Calculated properties

the gas-phase dissociation SiHI → SiH + I
functional: r2SCAN-D4//ωB97X-D3(BJ)
remark: not checked against measurements
bond cleavage energy at 0 K: 3.04 eV

gas-phase reaction Mg(OEt)2 → Mg(OH)(OEt) + C2H4
functional: ωB97M(2)//PBE0-D3(BJ)
remark: not checked against measurements
reaction enthalpy ΔHr at T = 298 K: 52.8 kJ/mol

Ga2O3 in the amorphous state, O atom (bonded to 3 Ga; 3.26 Å from the defect) at an O vacancy (charge +2; the missing O was bonded to 3 Ga; nearest metals Ga at 2.4 Å, Ga at 2.4 Å, Ga at 3.0 Å, Ga at 3.2 Å and Ga at 3.5 Å)
functional: r²SCAN
remark: not checked against measurements; a learned potential made the glass; includes a lasting rearrangement of the glass; without the cell's charged background, about 0.2 eV higher per unit of positive charge; with the core hole its sign may differ
initial-state ΔBE(O 1s) vs. the O mean in the defect-free film: -0.13 eV
defect-induced initial-state shift in the O 1s binding energy of the same atom: 0.23 eV

amorphous phase of In-Ga-Zn-O with 2:1:1 cation stoichiometry, interstitial H (charge 0; as H on metal; nearest metals Zn at 1.7 Å, In at 2.1 Å, Zn at 2.6 Å, In at 2.8 Å and In at 3.0 Å)
functional: LAK on r2SCAN geometries
remark: not checked against measurements; a learned potential made the glass; the structure isn't a minimum in HSE06; this form is never the stable one in HSE06
square root of the second central moment of the full EPR spectrum due to In, Ga and H hyperfine interactions: 17.4 mT
overall ESR hyperfine broadening from In, Ga and H nuclei (standard deviation σ, single dominant nucleus excluded): 14.1 mT
spin delocalization (participation ratio, fraction of the ~170-atom cell): 0.050

the gas-phase dissociative ionization e⁻ + HCNH → HNC + H⁺ + 2 e⁻, parent molecule: iminomethyl radical
functional: B2GP-PLYP-D3(BJ)//ωB97X-D3(BJ)
remark: not checked against measurements
reaction threshold energy from thermochemistry at 0 K: 14.94 eV

LuSi (Cmcm)
functional: r²SCAN
remark: not checked against measurements
fraction of the Fermi surface area on open sheets: 100 %

gaseous InH2Br, name: bromodihydridoindium
functional: binary-encounter-Bethe (BEB) theory on Hartree-Fock orbitals with an ωB97M-V threshold
remark: not checked against measurements
100 eV total electron ionisation (EI) cross-section: 8.46 Å²
200 eV total electron ionisation (EI) cross-section: 6.61 Å²
500 eV total electron ionisation (EI) cross-section: 3.91 Å²
1000 eV total electron ionisation (EI) cross-section: 2.40 Å²

gas-phase ion-pair formation e⁻ + GaH2Me → GaH2⁺ + CH3⁻ + e⁻
functional: PBE0-D3(BJ)//ωB97X-D3(BJ)
remark: not checked against measurements
reaction threshold energy from thermochemistry at 0 K: 10.24 eV

pyridine adsorbed on hydroxylated rutile SnO2(110), with 4.7 terminal OH and 4.7 bridging OH per nm², coverage 0.78 per nm², intact
functional: r2SCAN+rVV10
remark: not checked against measurements; depends on the slab's thickness
binding energy to the surface (negative if bound): -0.74 eV

hydroxylated α-Al2O3(0001), with 15.3 bridging OH per nm², C atom (in C8H24N4Ta; bonded to 3 H and N; one of 8 alike) of the adsorbed product of the step O-H* + Ta(NMe2)5 → O-Ta(NMe2)4* + HNMe2, coverage 0.73 per nm²
functional: HSE06 ΔSCF on r2SCAN+rVV10 geometries
remark: not checked against measurements; the product may have lower forms
core-level C 1s binding-energy shift (relative to C bonded to 3 H and N in gaseous Ta(NMe2)5): -1.20 eV

Mo((CH3)3CN) on the Mo(110) surface
functional: optB88-vdW//rev-vdW-DF2
remark: the same calculation in rev-vdW-DF2 missed its lab check; a bond is so stretched that an adsorbate may be little more than its pieces; a ligand is bound by another atom than usual
reaction energy to form it from solid molybdenum and gaseous CH4, NH3 and H2: 1.74 eV

aqueous equilibrium [Fe(CN)5(H2O)]³⁻ + CN⁻ ⇌ [Fe(CN)6]⁴⁻ + H2O, ligand, in any protonation state: cyanide
functional: LC-ωPBE-D3(BJ)/SMD//B3LYP-D4 with no outer waters
remark: the same calculation in ωB97M-V/SMD missed its lab check; the method's mean absolute error on like measurements is 8.8 log units; a species may have a lower form
binding constant expressed as log10 K at 25 °C: 12.9

amorphous phase of In-Ga-Zn-O with 1:1:2 cation stoichiometry, 11 O atoms (those within 4 Å of the defect) at interstitial H (charge -1; as H on metal; nearest metals In at 1.8 Å, In at 2.0 Å, In at 2.9 Å, Zn at 3.0 Å and Zn at 3.0 Å)
functional: r²SCAN
remark: not checked against measurements; a learned potential made the glass; usually not the lowest form at this charge; includes a lasting rearrangement of the glass; without the cell's charged background, about 0.2 eV higher per unit of positive charge
mean O 1s ΔBE (initial state, same atoms, defective minus defect-free): -0.09 eV

rutile TiO2 with 1 Ge for Ti in 16 formula units, stress-free, space group Fmmm, the ideal rutile cell's axes a ≤ b
functional: DFT-LDA
remark: the same calculation in r2SCAN+rVV10 missed its lab check; undoped rutile TiO2 comes out much too soft
polar soft-mode frequency ωSM along a: 93 cm⁻¹
soft-mode frequency (E ∥ b): 93 cm⁻¹
soft-mode frequency ωs in the c direction: 84 cm⁻¹
ratio of the soft-mode dielectric strength to the ionic permittivity along a: 0.12
proportion of the ionic dielectric response along b arising from the soft phonon: 0.12
fraction of the c-axis ionic permittivity due to the soft mode: 0.14

Σ51 (117)[1-10] symmetric tilt grain boundary in fcc Al
functional: r2SCAN + Landauer transport
remark: this method missed its lab check
areal resistance: 0.313 fΩ m²
electron reflection coefficient R (mean): 31.3 %
Landauer conductance per unit cross-sectional area: 1.001 ×10¹⁵ S/m²

the aqueous cleavage of the Si-H bond of Si(BH3⁻)(SiH3)(OH)-H (a cluster model of silicon with boron) by HF, 3 further explicit waters, etchant at 1 mol/L, associative path
functional: r2SCAN-D4/SMD//B3LYP-D4
remark: this method missed its lab check
Gibbs free energy of the reactant complex relative to the separated reactants at 25 °C: 17.0 kJ/mol
Gibbs free energy of the first transition state (Si-F bond formation and H transfer) relative to the separated reactants at 25 °C: 89.6 kJ/mol
Gibbs free energy of the intermediate (adduct) relative to the separated reactants at 25 °C: 85.9 kJ/mol
G_rel of TS2 (Si-H scission, 3 H transfers, T = 25 °C, isolated reactants as zero): 94.6 kJ/mol
free energy of the product complex with respect to the isolated reactants at 25 °C: -80.5 kJ/mol

Sn-doped antipolar o-ZrO2 (Pbca) with Sn on 3.12% of cation sites and 3.12% of O sites vacant without charge compensation, unstressed, disorder represented by a single Zr31SnO62 quasirandom cell
functional: HSE06 on r2SCAN+rVV10 geometries
remark: not checked against measurements
energy relative to the polar orthorhombic Pca2_1 phase: 3.7 meV per formula unit

gas-phase dissociation Me-amd⁻ → CH3NC(CH3)N + CH3⁻, parent molecule: the neutral radical of the N,N'-dimethylacetamidinato ligand
functional: ωB97M-V//ωB97X-D3(BJ)
remark: not checked against measurements
fragmentation energy at 0 K: 4.79 eV

gas-phase dissociative ionization e⁻ + C4F10 → n-C4F9 + F⁺ + 2 e⁻, parent molecule: decafluorobutane
functional: ωB97M-V//ωB97X-D3(BJ)
reaction threshold energy from thermochemistry at 0 K: 22.74 eV

polar orthorhombic (Pca21) Hf0.5Zr0.5O2 with Ga on 6.25% of the cation sites and Ta on 6.25% of the cation sites, stress-free, one quasi-random Hf14Zr14Ga2Ta2O64 cell
functional: r²SCAN
remark: not checked against measurements
mean electronic dielectric constant: 4.89

perovskite SrTiO3 with 1 Hf for Ti in 4 formula units, (110) film at -2% biaxial strain, space group P1, pseudocubic axes a ≤ b, single domain at 0 K and fixed strain
functional: GGA-PBEsol
remark: the same calculation in r2SCAN+rVV10 missed its lab check; for one orientation of the dopants; the cell is polar, so this may be a frozen ferroelectric's response; omits the quantum motion that keeps real SrTiO3 non-polar
lowest principal static dielectric constant: 64.3
intermediate principal component of the diagonalized static dielectric tensor: 96.5
static dielectric constant εs (largest principal component): 272

diamond cubic elemental silicon (Fd-3m, No. 227), Nb at a substitutional site, charge -1, spin 1, about Td symmetry, nucleus: Nb with 4 Si at 2.50 Å, part of the defect and with the most spin
functional: HSE
remark: transition-metal guests' couplings missed their lab check; the orbital term is left out, and may be large
A_dip(⁹³Nb) in the convention A∥ = A_iso + 2A_dip: 0.00 MHz

a-C:H with a hydrogen content of 36 at.% (simulation cell C96H54), one triplet O2 molecule, one simulation cell's bottleneck, ring of 23 C atoms, centered 1.54 Å from the closest atom of the pristine glass, closest contact O···H = 2.02 Å
functional: PBE0-D3(BJ) on r2SCAN+rVV10 geometries
remark: not checked against measurements; the glass is a bond-switching model; the search can miss sites where the gas takes an electron or reacts; the top is approximate, as no saddle converged
bottleneck energy of the easiest permeation path through the glass, relative to the permeant in vacuum: 1.54 eV
diffusion activation energy ED (maximum along the most favourable pathway through the glass, measured from the most stable site): 1.28 eV

first transition state in the aqueous cleavage of the Si-O bond of Si(NH2)3-OSiH3 (a cluster model of silicon oxynitride) by H3PO4, 3 further explicit waters, etchant at 1 mol/L, associative path; at this point: Si-O forms
functional: B3LYP-D4/C-PCM
Si(central)–O(leaving) bond length: 1.660 Å
imaginary-mode frequency νi (magnitude): 98 cm⁻¹
r(Si–O, forming): 2.373 Å
∠(forming bond, bond to LG): 177 deg

solid Co(iPr-amd)2, disordered molecular crystal modeled as ordered, space group C2/c, 2 formula units in the primitive cell
functional: r2SCAN+rVV10//rev-vdW-DF2
remark: the same calculation in rev-vdW-DF2 missed its lab check on differences between like compounds
sublimation energy excluding zero-point and thermal contributions: 127.2 kJ/mol
heat of sublimation at 298 K: 123.2 kJ/mol

AlMe2(OiPr) adsorbed on bare CoSi2(111), ending in a Si-Co-Si trilayer, adsorbed as the whole molecule, 0.91 per square nanometre
functional: vdW-DF2
remark: at best metastable, as a reacted form is lower in r2SCAN+rVV10
shortest adsorbate–surface O–Si distance: 1.78 Å

amorphous SiO2 with 4.1 OH/nm², reaction [C2H3O2]* + Hf(MeCp)2Me2 → Me* + [C2H3O2]Hf(MeCp)2Me (Hf(MeCp)2Me2 = dimethylbis(methylcyclopentadienyl)hafnium) at a full inhibitor layer of acetic acid (bound by AcOH + OH* → C2H3O2* + H2O; 3.4 per nm²), 1.45 nm² surface unit cell
functional: optB88-vdW//r2SCAN+rVV10
remark: not checked against measurements; one patch of a glass that a learned potential made; the separated products may be too high; the slab has a lower form
reaction energy from the separated reactants to the separated products: -0.36 eV

gaseous Hf(NCO)3, name: tris(isocyanato)hafnium
functional: r2SCAN-D4//ωB97X-D3(BJ)
remark: not checked against measurements
vertical ionization energy: 7.65 eV
adiabatic IE: 7.18 eV
vertical electron affinity (VEA): 1.16 eV
EA_adiab: 1.20 eV
anion vertical detachment energy: 1.40 eV

amorphous Ta2O5, reaction Ta-O + H2O → Ta-OH + H-O of one molecule with one Ta-O bond, at one 2.05 Å bond picked as typical, with the attacked Ta bonded to 6 O, and the leaving O to 3 Ta at angles of 108° and 124° to the bond, at the transition state
functional: r2SCAN+rVV10
remark: a learned potential made the glass; other bonds change too; the attacked bond doesn't fully break; a higher saddle may lie on the way
partial charge of the attacked tantalum from Bader analysis: 2.91 e
Bader charge of the leaving oxygen: -1.32 e
net Bader charge on the reacting molecule's O: -1.27 e
Bader charge of the transferred hydrogen: 0.64 e

the gas-phase reaction Sn(iPr)(NMe2)3 → Sn(NMe2)3 + iPr
functional: PBE0-D3(BJ)
d(Sn-C) to the leaving ligand in the reactant: 2.159 Å
total Wiberg-Mayer bond index to the leaving ligand: 0.81
reciprocal of the compliance constant of the bond that breaks: 196 N/m
sum of Bader atomic charges over the leaving ligand in the reactant: -0.32 e
electronic dissociation energy to unrelaxed fragments: 281 kJ/mol

MeSH adsorbed on hydroxylated monoclinic ZrO2(-111), with 4.5 bridging OH per nm², adsorbed as the whole molecule, 0.75 per square nanometre
functional: r2SCAN+rVV10
remark: not checked against measurements; at best metastable, as a reacted form is lower in r2SCAN+rVV10
binding energy to the surface (negative if bound): -0.88 eV

Si28B24N54C8H10 model of amorphous SiBCN with 8 at.% hydrogen, reaction Si-C + H2O → Si-OH + H-C of one molecule with one Si-C bond, one bond picked for low TS energy, r = 1.82 Å, attacked Si coordination: 3 N + 1 C, leaving C coordination: 1 B + 2 Si (106°, 133° to the bond)
functional: r2SCAN on r2SCAN+rVV10 geometries
remark: barely checked against measurements; the glass is a bond-switching model; other bonds change too; this glass's gap and easiest reactions may be those of defects; probably about 0.2 eV too low, to judge by coupled cluster on molecules; the attacked bond doesn't fully break; counted from a lower form of the glass
barrier height ΔE‡ relative to the infinitely separated molecule and glass: 0.24 eV